Within DFT-PBEsol, a neutral Si vacancy in TaVSi2As2 (P4mm) (24-atom supercell, referenced to the pure elements) is found to have a defect formation energy of 2.17 eV.
the Nb10C7 (110) surface (C2/m) (9.7 Å thin film) was studied in GAM, where its DOS within ~0.2 eV of EF equals 0.581 states/eV per atom.